Relaxed structures from a DFT study of an In vacancy near the interface of pseudomorphic In0.5Ga0.5As on InP(001)

They can include metastable forms and reference structures, such as a clean host or a free molecule. Learned potentials proposed many of the starting structures, and made any amorphous part.

A periodic cell (As56Ga24In71P40, net moment 1 μB), relaxed in r2SCAN:
191
Lattice="11.8138 0 0 0 11.8138 0 0 0 35.5036" pbc="T T T"
As 4.367 1.544 0.749
As 10.272 1.543 0.74
As 1.526 4.313 0.744
As 7.431 4.313 0.746
As 4.367 7.451 0.743
As 10.272 7.454 0.747
As 1.524 10.221 0.746
As 7.433 10.214 0.739
Ga 2.952 2.939 2.224
Ga 8.86 2.937 2.221
In 0 5.892 2.187
In 5.906 5.892 2.189
Ga 2.952 8.845 2.222
Ga 8.858 8.846 2.224
In 5.909 11.794 2.186
In 11.813 11.801 2.188
As 7.506 1.449 3.675
As 1.599 1.451 3.679
As 4.302 4.439 3.678
As 10.209 4.439 3.676
As 1.599 7.358 3.678
As 7.505 7.358 3.679
As 4.302 10.344 3.677
As 10.209 10.346 3.677
In 0.004 2.955 5.133
In 5.911 2.953 5.132
In 0.003 8.861 5.133
In 5.91 8.86 5.135
Ga 2.957 -0.001 5.16
Ga 8.863 0 5.16
Ga 2.956 5.907 5.16
Ga 8.863 5.906 5.161
As 4.321 1.484 6.621
As 10.226 1.485 6.619
As 1.59 4.436 6.621
As 7.496 4.435 6.621
As 4.319 7.391 6.62
As 10.226 7.392 6.621
As 1.589 10.343 6.621
As 7.497 10.343 6.62
In 0.007 0.017 8.1
In 5.917 0.016 8.101
Ga 2.961 2.969 8.083
Ga 8.868 2.968 8.083
In 0.009 5.924 8.1
In 5.914 5.923 8.101
Ga 2.959 8.874 8.083
Ga 8.866 8.877 8.085
As 1.601 1.507 9.564
As 7.512 1.505 9.566
As 4.315 4.445 9.566
As 10.224 4.445 9.562
As 1.601 7.412 9.566
As 7.505 7.416 9.566
As 4.316 10.351 9.561
As 10.221 10.356 9.566
Ga 2.965 0.029 11.022
Ga 8.873 0.033 11.036
In 0.013 2.987 11.045
In 5.922 2.984 11.042
Ga 2.963 5.937 11.03
Ga 8.871 5.938 11.022
In 0.01 8.893 11.042
In 5.915 8.894 11.048
As 4.33 1.495 12.502
As 10.24 1.506 12.518
As 1.597 4.482 12.514
As 7.506 4.485 12.504
As 4.325 7.405 12.513
As 10.232 7.406 12.503
As 1.6 10.39 12.504
As 7.499 10.393 12.514
Ga 2.977 2.994 13.945
Ga 8.869 8.9 13.945
In 0.029 0.05 14.012
In 5.917 0.05 14.02
Ga 8.877 3.012 13.954
In 0.012 5.959 14.011
In 5.925 5.951 14.011
Ga 2.962 8.906 13.953
As 7.517 1.579 15.449
As 4.322 4.445 15.449
As 10.224 10.356 15.43
As 1.644 1.553 15.457
As 10.216 4.476 15.465
As 1.608 7.47 15.458
As 7.52 7.462 15.457
As 4.314 10.35 15.458
Ga 2.991 0.051 16.917
Ga 8.875 0.057 16.853
In 0.036 3.026 16.921
Ga 2.975 5.961 16.877
Ga 8.869 5.984 16.929
In 5.937 3.036 16.975
In 5.91 8.9 16.96
In 11.812 8.924 16.956
As 10.295 1.45 18.319
As 7.471 10.492 18.346
As 4.446 1.423 18.409
As 1.561 4.596 18.368
As 7.448 4.622 18.44
As 4.378 7.324 18.394
As 10.255 7.408 18.433
As 1.54 10.49 18.388
In 3.011 3.028 19.905
In 8.931 3.019 19.914
In 2.96 8.908 19.94
In 5.988 0.012 20.031
In 0.014 0.119 19.957
In 0.018 5.992 19.963
In 8.812 8.984 20.023
In 5.936 6.042 20.084
P 1.512 1.578 21.389
P 4.508 4.409 21.447
P 10.345 4.515 21.414
P 1.438 7.491 21.446
P 4.457 10.351 21.42
P 7.64 1.426 21.513
P 10.254 10.602 21.526
P 7.326 7.614 21.588
P 8.884 0.044 22.842
In 2.977 0.051 22.839
In 11.802 2.995 22.842
In 2.943 5.913 22.869
In 8.84 5.999 22.886
In 5.965 2.885 22.954
In 11.742 8.943 22.963
In 5.914 9.17 23.214
P 10.232 1.359 24.095
P 1.469 4.41 24.35
P 7.403 4.449 24.34
P 4.417 7.372 24.344
P 1.52 10.356 24.334
P 4.556 1.323 24.38
P 10.228 7.495 24.412
In 6.135 11.252 25.512
In 8.785 2.826 25.748
In 11.75 11.752 25.744
In 3.002 2.867 25.772
In 5.878 5.889 25.82
In 11.747 5.906 25.795
In 2.926 8.796 25.84
In 8.626 9.058 25.82
P 7.319 1.248 27.112
P 1.433 1.433 27.203
P 10.301 4.326 27.201
P 4.452 10.27 27.245
P 4.428 4.365 27.265
P 1.438 7.319 27.289
P 7.364 7.343 27.289
P 10.333 10.311 27.285
In 5.917 2.808 28.648
In 11.802 2.909 28.72
In 2.944 5.841 28.748
In 8.842 5.821 28.713
In 2.944 11.762 28.681
In 8.847 11.794 28.73
In 5.871 8.793 28.767
In 11.798 8.813 28.757
P 4.407 1.424 30.184
P 10.322 1.451 30.213
P 7.365 4.316 30.169
P 1.461 4.368 30.216
P 4.4 7.324 30.24
P 10.304 7.324 30.201
P 1.487 10.29 30.206
P 7.38 10.287 30.209
In 2.951 2.901 31.702
In 8.85 2.913 31.715
In 5.906 5.824 31.653
In 11.799 5.866 31.675
In 2.943 8.82 31.724
In 8.843 8.812 31.705
In 5.894 11.767 31.663
In 11.81 11.772 31.664
P 1.463 1.413 33.173
P 7.362 1.413 33.173
P 4.426 4.403 33.174
P 10.33 4.416 33.18
P 1.454 7.323 33.18
P 7.363 7.303 33.162
P 4.429 10.323 33.181
P 10.334 10.317 33.165
In 5.903 2.917 34.638
In 11.812 2.922 34.632
In 5.906 8.818 34.626
In 11.805 8.832 34.636
In 2.951 5.873 34.681
In 8.855 5.878 34.688
In 2.95 11.783 34.688
In 8.856 11.779 34.678

A periodic cell (As56Ga24In71P40, charge +1), relaxed in r2SCAN:
191
Lattice="11.8138 0 0 0 11.8138 0 0 0 35.5036" pbc="T T T"
As 10.285 1.544 0.747
As 1.54 4.318 0.748
As 7.443 4.313 0.748
As 4.38 7.454 0.748
As 1.538 10.222 0.749
As 7.451 10.226 0.748
As 4.383 1.551 0.751
As 10.29 7.457 0.751
Ga 2.96 2.941 2.229
Ga 8.865 2.937 2.227
In 0.008 5.891 2.196
In 5.913 5.891 2.195
Ga 2.96 8.845 2.229
Ga 8.869 8.848 2.23
In 0.006 11.796 2.196
In 5.917 11.798 2.194
As 1.599 1.456 3.68
As 7.507 1.455 3.682
As 4.302 4.444 3.682
As 10.209 4.442 3.679
As 1.6 7.362 3.681
As 7.506 7.364 3.68
As 4.303 10.35 3.68
As 10.209 10.35 3.684
In 5.904 2.954 5.136
In 11.811 2.954 5.137
In 5.906 8.862 5.138
In 11.812 8.86 5.137
Ga 2.951 0.003 5.163
Ga 8.857 0.003 5.166
Ga 2.95 5.91 5.165
Ga 8.858 5.91 5.162
As 4.306 1.491 6.623
As 10.212 1.491 6.625
As 1.575 4.442 6.623
As 7.483 4.442 6.621
As 4.306 7.398 6.624
As 10.213 7.398 6.624
As 1.576 10.349 6.622
As 7.482 10.351 6.626
In 5.894 0.022 8.105
In 11.801 0.016 8.1
Ga 2.941 2.973 8.084
Ga 8.846 2.975 8.084
In 5.895 5.924 8.099
In 11.802 5.926 8.102
Ga 2.94 8.88 8.084
Ga 8.849 8.881 8.085
As 1.574 1.511 9.562
As 7.478 1.522 9.572
As 4.289 4.454 9.567
As 10.194 4.454 9.567
As 1.575 7.422 9.568
As 7.482 7.419 9.563
As 4.287 10.361 9.567
As 10.195 10.361 9.572
Ga 2.928 0.035 11.024
Ga 8.834 0.04 11.027
In 11.791 2.984 11.035
Ga 2.934 5.945 11.026
Ga 8.838 5.945 11.024
In 5.886 8.894 11.037
In 11.794 8.896 11.047
In 5.885 2.999 11.052
As 4.286 1.505 12.507
As 10.193 1.513 12.512
As 1.555 4.487 12.5
As 7.46 4.511 12.522
As 4.291 7.419 12.511
As 10.191 7.414 12.512
As 1.559 10.4 12.516
As 7.461 10.398 12.507
Ga 2.92 3.005 13.934
Ga 8.823 3.012 13.942
Ga 2.932 8.915 13.95
Ga 8.83 8.919 13.943
In 5.865 0.041 14.008
In 11.772 0.046 14.008
In 5.886 5.992 14.03
In 11.786 5.953 13.998
As 1.569 1.554 15.445
As 7.479 1.552 15.437
As 4.271 4.457 15.427
As 1.567 7.473 15.436
As 10.16 4.475 15.454
As 7.454 7.549 15.488
As 4.26 10.367 15.477
As 10.17 10.355 15.463
Ga 2.929 5.974 16.849
Ga 8.781 0.025 16.884
Ga 2.9 0.053 16.911
In 5.826 2.956 16.91
In 11.782 3.014 16.914
Ga 8.828 6.032 16.864
In 11.783 8.906 16.948
In 5.893 9.032 17.051
As 1.484 4.612 18.327
As 7.344 4.625 18.285
As 4.344 7.352 18.349
As 4.346 1.395 18.389
As 10.263 1.361 18.363
As 10.211 7.403 18.421
As 1.468 10.481 18.416
As 7.36 10.69 18.551
In 9.045 3.24 19.622
In 2.905 3.018 19.838
In 2.982 8.943 19.921
In 5.843 5.962 19.973
In 11.807 5.997 19.956
In 8.779 9.003 19.978
In 11.759 0.033 20.073
In 5.981 0.477 20.298
P 1.526 1.486 21.405
P 4.416 4.395 21.365
P 10.369 4.402 21.41
P 7.393 7.398 21.404
P 1.488 7.454 21.409
P 4.529 10.396 21.377
P 10.252 10.405 21.666
In 5.949 2.62 22.46
In 2.959 5.887 22.841
In 11.789 2.835 22.866
In 8.822 5.845 22.86
In 5.974 8.919 22.856
In 2.981 11.75 22.878
P 8.92 11.76 22.904
In 0.008 8.81 22.975
P 7.338 4.186 24.112
P 10.272 1.174 24.248
P 7.67 10.41 24.241
P 4.508 1.432 24.259
P 1.478 4.351 24.305
P 10.351 7.262 24.344
P 4.509 7.354 24.294
P 1.543 10.263 24.367
In 8.825 2.829 25.698
In 5.954 5.748 25.68
In 6.005 11.805 25.737
In 3.015 2.891 25.756
In 0.036 5.81 25.823
In 3.03 8.774 25.823
In 8.949 8.787 25.822
In 0.045 11.687 25.839
P 1.517 1.419 27.23
P 10.335 4.292 27.196
P 4.47 4.37 27.239
P 7.402 7.276 27.181
P 4.538 10.29 27.212
P 7.423 1.417 27.284
P 1.513 7.311 27.269
P 10.378 10.258 27.322
In 0.026 2.878 28.727
In 5.933 2.904 28.748
In 2.996 5.84 28.747
In 8.888 5.819 28.695
In 5.958 8.77 28.711
In 3.017 11.752 28.707
In 0.053 8.779 28.783
In 8.891 11.753 28.779
P 4.45 1.429 30.21
P 10.366 1.432 30.227
P 1.502 4.36 30.201
P 7.418 4.375 30.21
P 4.46 7.34 30.207
P 10.347 7.304 30.199
P 1.54 10.284 30.205
P 7.41 10.251 30.211
In 2.974 2.9 31.718
In 8.888 2.91 31.725
In 0.026 5.845 31.68
In 5.938 5.861 31.683
In 2.993 8.812 31.723
In 8.891 8.793 31.717
In 0.044 11.76 31.682
In 5.931 11.754 31.676
P 1.492 1.413 33.185
P 7.394 1.41 33.17
P 4.452 4.412 33.171
P 10.362 4.412 33.186
P 1.49 7.319 33.168
P 7.397 7.319 33.185
P 4.458 10.321 33.186
P 10.368 10.311 33.166
In 0.018 2.916 34.648
In 5.924 2.916 34.636
In 0.022 8.821 34.639
In 5.929 8.825 34.648
In 2.972 5.872 34.689
In 8.881 5.872 34.701
In 2.975 11.78 34.701
In 8.884 11.775 34.683

A periodic cell (As56Ga24In71P40, charge -1), relaxed in r2SCAN:
191
Lattice="11.8138 0 0 0 11.8138 0 0 0 35.5036" pbc="T T T"
As 10.29 1.546 0.742
As 4.389 1.554 0.745
As 1.547 4.321 0.743
As 7.449 4.317 0.744
As 4.385 7.456 0.743
As 10.296 7.46 0.745
As 1.543 10.225 0.745
As 7.457 10.229 0.742
Ga 2.963 2.942 2.225
Ga 8.868 2.938 2.224
In 0.011 5.891 2.192
In 5.916 5.891 2.192
Ga 2.963 8.846 2.225
Ga 8.871 8.85 2.226
In 0.008 11.797 2.193
In 5.919 11.799 2.191
As 1.6 1.458 3.677
As 7.508 1.457 3.68
As 4.304 4.444 3.681
As 10.211 4.442 3.677
As 1.601 7.364 3.679
As 7.508 7.367 3.677
As 4.305 10.35 3.677
As 10.21 10.351 3.683
In 5.904 2.954 5.143
In 11.81 2.953 5.143
In 5.905 8.862 5.144
In 11.812 8.86 5.143
Ga 2.95 0.003 5.164
Ga 8.856 0.004 5.17
Ga 2.95 5.91 5.168
Ga 8.857 5.911 5.164
As 4.303 1.49 6.624
As 10.21 1.492 6.628
As 1.573 4.445 6.624
As 7.48 4.448 6.621
As 4.304 7.397 6.626
As 10.211 7.397 6.625
As 1.574 10.352 6.623
As 7.479 10.354 6.628
In 5.889 0.022 8.117
In 11.797 0.016 8.115
Ga 2.936 2.973 8.094
Ga 8.839 2.978 8.094
In 5.892 5.924 8.114
In 11.798 5.925 8.116
Ga 2.936 8.881 8.094
Ga 8.844 8.881 8.095
As 1.568 1.516 9.569
As 7.467 1.529 9.573
As 4.283 4.451 9.57
As 10.188 4.454 9.572
As 1.567 7.426 9.572
As 7.476 7.424 9.57
As 4.281 10.358 9.572
As 10.188 10.36 9.575
Ga 2.921 0.036 11.043
Ga 8.823 0.045 11.037
Ga 2.925 5.943 11.038
Ga 8.83 5.946 11.045
In 5.87 2.996 11.079
In 11.781 2.984 11.06
In 5.88 8.897 11.062
In 11.783 8.894 11.068
As 4.269 1.503 12.525
As 10.178 1.509 12.516
As 1.547 4.492 12.509
As 7.454 4.506 12.529
As 4.282 7.412 12.515
As 10.18 7.418 12.527
As 1.544 10.405 12.523
As 7.449 10.413 12.512
In 5.864 0.056 14.044
In 11.757 0.051 14.038
Ga 2.889 2.997 13.972
Ga 8.812 3.005 13.976
In 11.769 5.945 14.026
Ga 2.92 8.914 13.96
Ga 8.812 8.932 13.969
In 5.876 5.982 14.051
As 4.27 4.437 15.436
As 1.551 7.476 15.439
As 1.501 1.583 15.481
As 7.473 1.556 15.472
As 10.151 4.468 15.468
As 7.449 7.538 15.483
As 4.241 10.37 15.47
As 10.149 10.373 15.487
Ga 2.914 5.954 16.845
Ga 2.873 0.076 16.898
Ga 8.791 6 16.897
Ga 8.809 0.067 16.974
In 5.863 3.007 16.981
In 11.673 2.988 17.031
In 11.764 8.914 16.966
In 5.88 9.018 17.037
As 1.481 4.593 18.323
As 4.312 7.354 18.323
As 4.346 1.372 18.363
As 7.456 4.568 18.357
As 10.212 7.385 18.419
As 1.445 10.503 18.413
As 10.074 1.507 18.534
As 7.335 10.649 18.54
In 2.926 3.003 19.836
In 5.862 5.945 19.888
In 2.904 8.888 19.91
In 11.7 0.097 20.02
In 11.794 5.958 19.963
In 8.77 8.98 19.976
In 5.858 0.305 20.319
In 8.546 3 20.271
P 4.48 4.369 21.327
P 1.522 1.48 21.393
P 10.394 4.421 21.391
P 1.478 7.407 21.414
P 7.401 7.36 21.397
P 4.425 10.267 21.392
P 10.256 10.411 21.649
In 6.252 2.598 22.136
In 11.804 2.886 22.831
In 3.01 5.849 22.809
In 5.974 8.873 22.833
In 8.884 5.834 22.868
In 3.024 11.793 22.871
P 8.917 11.754 22.888
In 0.034 8.828 22.956
P 4.636 1.513 24.126
P 7.347 4.213 24.113
P 10.278 1.19 24.221
P 7.666 10.398 24.225
P 1.525 4.341 24.31
P 4.521 7.332 24.308
P 10.381 7.295 24.356
P 1.564 10.293 24.358
In 5.997 0.028 25.666
In 3.102 2.86 25.687
In 8.83 2.855 25.664
In 5.994 5.745 25.678
In 0.069 5.815 25.794
In 3.043 8.786 25.794
In 8.96 8.805 25.808
In 0.049 11.709 25.808
P 1.551 1.433 27.198
P 10.361 4.301 27.186
P 4.487 4.37 27.235
P 7.419 7.296 27.192
P 4.556 10.309 27.187
P 7.434 1.42 27.26
P 1.531 7.323 27.263
P 10.391 10.279 27.318
In 0.057 2.885 28.693
In 5.951 2.904 28.721
In 3.013 5.842 28.721
In 8.909 5.825 28.672
In 5.969 8.792 28.69
In 3.029 11.758 28.672
In 0.065 8.789 28.759
In 8.898 11.77 28.754
P 4.462 1.432 30.198
P 10.385 1.444 30.211
P 1.517 4.368 30.195
P 7.435 4.379 30.199
P 4.473 7.35 30.196
P 10.361 7.313 30.194
P 1.554 10.293 30.195
P 7.422 10.267 30.208
In 2.987 2.903 31.698
In 8.904 2.915 31.705
In 0.037 5.85 31.664
In 5.95 5.866 31.66
In 3.003 8.817 31.704
In 8.9 8.8 31.699
In 0.053 11.767 31.66
In 5.939 11.762 31.663
P 1.5 1.418 33.177
P 7.405 1.418 33.163
P 4.464 4.418 33.161
P 10.372 4.418 33.181
P 1.5 7.325 33.163
P 7.406 7.324 33.177
P 4.465 10.325 33.181
P 10.378 10.318 33.159
In 0.026 2.918 34.637
In 5.932 2.92 34.626
In 0.028 8.825 34.628
In 5.935 8.827 34.637
In 2.98 5.874 34.676
In 8.887 5.875 34.69
In 2.98 11.782 34.69
In 8.89 11.779 34.671

A periodic cell (As56Ga24In71P40, charge -2, net moment 1 μB), relaxed in r2SCAN:
191
Lattice="11.8138 0 0 0 11.8138 0 0 0 35.5036" pbc="T T T"
As 4.37 1.574 0.753
As 10.276 1.574 0.752
As 1.529 4.34 0.753
As 7.437 4.34 0.753
As 4.37 7.481 0.752
As 10.277 7.481 0.753
As 1.529 10.247 0.753
As 7.436 10.247 0.752
In 5.904 0.003 2.188
In 11.81 0.004 2.188
Ga 2.95 2.956 2.225
Ga 8.857 2.956 2.225
In 5.904 5.91 2.188
In 11.811 5.91 2.188
Ga 2.95 8.863 2.225
Ga 8.857 8.864 2.225
As 1.6 1.461 3.679
As 7.507 1.461 3.679
As 4.303 4.45 3.679
As 10.21 4.45 3.679
As 1.6 7.368 3.679
As 7.507 7.368 3.679
As 4.303 10.357 3.679
As 10.21 10.357 3.679
In 5.905 2.955 5.133
In 11.812 2.955 5.133
In 5.905 8.862 5.133
In 11.812 8.862 5.132
Ga 2.952 0.001 5.159
Ga 8.859 0.002 5.159
Ga 2.952 5.908 5.16
Ga 8.859 5.908 5.159
As 4.319 1.477 6.615
As 10.226 1.477 6.615
As 1.588 4.43 6.615
As 7.495 4.43 6.615
As 4.319 7.384 6.615
As 10.226 7.384 6.615
As 1.588 10.337 6.615
As 7.495 10.337 6.615
In 0 0 8.098
In 5.907 0 8.098
Ga 2.954 2.952 8.079
Ga 8.861 2.953 8.079
In 0 5.907 8.098
In 5.908 5.907 8.098
Ga 2.954 8.86 8.079
Ga 8.861 8.86 8.079
As 1.598 1.484 9.553
As 7.505 1.484 9.553
As 4.313 4.418 9.552
As 10.219 4.419 9.553
As 1.598 7.391 9.552
As 7.505 7.392 9.553
As 4.312 10.326 9.553
As 10.22 10.325 9.552
In 0.001 2.95 11.042
In 5.909 2.951 11.041
Ga 2.956 5.904 11.017
Ga 8.863 5.906 11.02
In 0.003 8.858 11.042
In 5.91 8.86 11.042
Ga 2.955 11.811 11.02
Ga 8.863 11.811 11.019
As 4.322 1.454 12.49
As 10.229 1.452 12.491
As 1.592 4.446 12.489
As 7.499 4.446 12.49
As 4.322 7.36 12.488
As 10.229 7.362 12.492
As 1.591 10.353 12.492
As 7.5 10.354 12.491
Ga 2.956 2.948 13.937
Ga 8.863 2.948 13.939
Ga 2.959 8.855 13.938
Ga 8.867 8.86 13.942
In 0.004 5.902 14.007
In 5.912 5.905 14.006
In 0.002 11.807 14.012
In 5.911 11.811 14.009
As 1.608 1.508 15.428
As 7.511 1.511 15.429
As 4.309 4.39 15.426
As 10.22 4.384 15.425
As 1.606 7.416 15.427
As 7.514 7.415 15.426
As 4.314 10.291 15.426
As 10.214 10.299 15.436
Ga 8.859 0.002 16.887
Ga 2.958 5.902 16.87
Ga 8.871 5.901 16.868
Ga 2.959 11.803 16.87
In 0 2.939 16.957
In 5.91 2.951 16.958
In 0.007 8.855 16.96
In 5.922 8.861 16.957
As 4.371 1.364 18.357
As 10.286 1.36 18.363
As 1.549 4.525 18.352
As 7.456 4.531 18.355
As 4.37 7.276 18.351
As 10.268 7.277 18.351
As 1.542 10.447 18.356
As 7.465 10.424 18.363
In 2.943 2.931 19.937
In 8.857 2.926 19.948
In 2.961 8.868 19.926
In 5.942 0.001 20.002
In 5.925 5.918 19.987
In 11.81 5.9 19.976
In 8.941 8.908 19.983
In 11.76 11.736 20.035
P 1.436 1.5 21.407
P 7.395 1.488 21.426
P 4.448 4.394 21.404
P 10.354 4.395 21.415
P 1.458 7.421 21.404
P 7.375 7.438 21.406
P 4.451 10.304 21.416
P 10.201 10.448 21.514
In 2.944 0.005 22.849
In 8.855 5.917 22.85
In 11.735 8.937 22.847
In 5.936 2.925 22.931
In 2.948 5.913 22.869
In 11.722 2.865 22.992
In 5.997 8.951 22.992
P 10.125 1.299 24.156
P 7.561 10.549 24.156
P 1.461 4.431 24.329
P 4.431 7.397 24.329
P 10.315 7.405 24.339
P 1.451 10.361 24.338
P 4.424 1.454 24.363
P 7.403 4.44 24.364
In 11.708 0.088 25.709
In 8.943 2.872 25.732
In 8.772 8.964 25.71
In 5.989 11.73 25.732
In 2.939 2.953 25.805
In 5.906 5.922 25.806
In 11.795 5.92 25.794
In 2.94 8.88 25.792
P 1.443 1.47 27.264
P 7.376 1.482 27.257
P 4.425 4.436 27.284
P 10.322 4.431 27.271
P 1.465 7.394 27.28
P 7.388 7.415 27.265
P 10.326 10.35 27.251
P 4.431 10.354 27.27
In 2.94 0.009 28.723
In 8.852 0.008 28.716
In 5.914 2.946 28.726
In 11.807 2.964 28.73
In 2.944 5.916 28.744
In 8.851 5.92 28.724
In 5.896 8.867 28.73
In 11.79 8.884 28.721
P 4.415 1.491 30.225
P 10.323 1.491 30.227
P 1.474 4.429 30.235
P 7.383 4.431 30.226
P 4.418 7.399 30.235
P 10.324 7.401 30.227
P 1.472 10.336 30.227
P 7.382 10.338 30.227
In 5.899 0.006 31.669
In 11.805 0.009 31.671
In 2.949 2.958 31.715
In 8.854 2.961 31.709
In 5.902 5.911 31.675
In 11.804 5.917 31.674
In 2.943 8.87 31.714
In 8.851 8.869 31.711
P 1.464 1.458 33.19
P 7.371 1.459 33.187
P 4.432 4.459 33.192
P 10.337 4.46 33.19
P 1.464 7.367 33.191
P 7.372 7.366 33.19
P 4.43 10.367 33.19
P 10.337 10.367 33.189
In 5.903 2.958 34.636
In 11.808 2.959 34.635
In 5.901 8.866 34.635
In 11.807 8.867 34.636
In 2.948 0.005 34.688
In 8.854 0.006 34.685
In 2.948 5.912 34.688
In 8.855 5.912 34.688

A periodic cell (As56Ga24In71P40, charge -2, net moment 1 μB), relaxed in r2SCAN:
191
Lattice="11.8138 0 0 0 11.8138 0 0 0 35.5036" pbc="T T T"
As 4.383 1.564 0.745
As 10.284 1.56 0.745
As 1.541 4.332 0.745
As 7.444 4.328 0.744
As 4.379 7.468 0.745
As 10.29 7.471 0.746
As 1.538 10.235 0.746
As 7.449 10.242 0.745
Ga 8.863 2.948 2.225
Ga 2.959 2.95 2.224
In 0.006 5.901 2.192
In 5.911 5.9 2.191
Ga 2.958 8.855 2.225
Ga 8.867 8.859 2.224
In 0.003 11.807 2.191
In 5.913 11.809 2.191
As 1.599 1.462 3.676
As 7.507 1.462 3.68
As 4.303 4.448 3.68
As 10.211 4.447 3.677
As 1.601 7.368 3.68
As 7.507 7.371 3.676
As 4.304 10.354 3.678
As 10.21 10.355 3.682
In 5.904 2.956 5.143
In 11.81 2.955 5.142
In 5.905 8.864 5.143
In 11.811 8.862 5.143
Ga 2.95 0.004 5.163
Ga 8.857 0.005 5.169
Ga 2.95 5.911 5.168
Ga 8.857 5.912 5.163
As 4.307 1.485 6.62
As 10.215 1.487 6.625
As 1.578 4.441 6.622
As 7.486 4.445 6.619
As 4.31 7.393 6.624
As 10.216 7.391 6.622
As 1.579 10.349 6.62
As 7.484 10.35 6.625
In 5.894 0.015 8.117
In 11.803 0.01 8.114
Ga 2.942 2.965 8.093
Ga 8.845 2.971 8.093
In 5.898 5.918 8.115
In 11.802 5.918 8.116
Ga 2.942 8.874 8.093
Ga 8.85 8.873 8.093
As 1.579 1.504 9.566
As 7.479 1.516 9.568
As 4.295 4.436 9.565
As 10.199 4.44 9.569
As 1.578 7.415 9.567
As 7.487 7.413 9.567
As 4.292 10.345 9.568
As 10.201 10.344 9.568
Ga 2.932 0.02 11.043
Ga 8.837 0.026 11.031
Ga 2.936 5.927 11.035
Ga 8.841 5.93 11.047
In 5.883 2.979 11.078
In 11.791 2.969 11.063
In 5.892 8.883 11.064
In 11.794 8.879 11.07
As 4.287 1.48 12.52
As 10.194 1.48 12.508
As 1.564 4.474 12.502
As 7.471 4.484 12.523
As 4.299 7.387 12.506
As 10.197 7.396 12.523
As 1.56 10.385 12.519
As 7.47 10.394 12.505
In 5.887 0.034 14.042
In 11.773 0.027 14.043
Ga 2.907 2.975 13.971
Ga 8.829 2.974 13.972
In 11.786 5.922 14.028
Ga 2.939 8.888 13.957
Ga 8.829 8.909 13.973
In 5.891 5.957 14.051
As 4.29 4.409 15.434
As 1.575 7.448 15.433
As 7.486 1.538 15.471
As 1.531 1.554 15.47
As 10.18 4.421 15.453
As 7.474 7.5 15.474
As 4.279 10.332 15.454
As 10.165 10.35 15.486
Ga 2.916 0.041 16.88
Ga 2.935 5.926 16.855
Ga 8.82 5.947 16.882
Ga 8.82 0.046 16.98
In 5.878 2.984 17
In 11.706 2.952 17.035
In 11.787 8.886 16.965
In 5.908 8.975 17.039
As 1.52 4.548 18.33
As 4.348 7.308 18.33
As 4.36 1.345 18.368
As 7.474 4.545 18.365
As 10.239 7.321 18.375
As 1.499 10.475 18.372
As 10.125 1.461 18.523
As 7.373 10.588 18.526
In 2.962 2.976 19.884
In 5.881 5.901 19.934
In 2.926 8.855 19.899
In 0.009 5.93 19.953
In 8.87 8.946 19.962
In 11.724 11.806 20.011
In 8.595 2.96 20.248
In 5.894 0.253 20.292
P 1.492 1.464 21.387
P 4.563 4.279 21.383
P 10.389 4.431 21.392
P 1.525 7.355 21.403
P 7.411 7.383 21.387
P 4.411 10.269 21.389
P 10.271 10.383 21.544
In 6.408 2.44 22.207
In 11.766 2.87 22.839
In 3.056 5.803 22.791
In 0.017 8.842 22.825
In 5.991 8.91 22.836
In 8.871 5.852 22.87
In 3.006 11.803 22.87
P 8.632 0.233 23.072
P 4.615 1.519 24.142
P 7.34 4.237 24.133
P 10.193 1.281 24.303
P 1.502 4.351 24.3
P 10.382 7.341 24.321
P 4.512 7.356 24.297
P 1.517 10.292 24.321
P 7.577 10.486 24.3
In 5.92 0.041 25.73
In 3.076 2.879 25.68
In 8.819 2.938 25.73
In 5.979 5.778 25.674
In 0.051 5.854 25.764
In 3.006 8.807 25.762
In 8.947 8.85 25.768
In 0.011 11.724 25.771
P 1.516 1.446 27.188
P 4.469 4.393 27.234
P 10.359 4.377 27.226
P 7.41 7.338 27.183
P 4.485 10.314 27.226
P 7.401 1.457 27.28
P 1.513 7.345 27.258
P 10.371 10.302 27.316
In 0.043 2.912 28.686
In 5.926 2.934 28.731
In 2.996 5.864 28.709
In 8.89 5.883 28.684
In 0.046 8.814 28.746
In 5.947 8.813 28.683
In 2.978 11.782 28.684
In 8.875 11.798 28.743
P 4.434 1.454 30.205
P 10.369 1.468 30.21
P 1.506 4.389 30.199
P 7.418 4.413 30.205
P 4.457 7.366 30.2
P 10.35 7.352 30.212
P 1.521 10.31 30.212
P 7.404 10.29 30.208
In 2.971 2.925 31.701
In 8.888 2.94 31.696
In 0.024 5.871 31.66
In 5.934 5.888 31.663
In 2.988 8.836 31.699
In 8.882 8.832 31.702
In 0.027 11.791 31.663
In 5.92 11.784 31.655
P 1.486 1.436 33.182
P 7.392 1.437 33.161
P 4.452 4.436 33.169
P 10.361 4.436 33.182
P 1.489 7.341 33.167
P 7.394 7.344 33.182
P 4.454 10.342 33.182
P 10.361 10.341 33.172
In 0.014 2.936 34.637
In 5.923 2.936 34.624
In 0.018 8.841 34.626
In 5.923 8.845 34.637
In 2.969 5.891 34.677
In 8.876 5.892 34.686
In 2.968 11.798 34.686
In 8.873 11.801 34.672
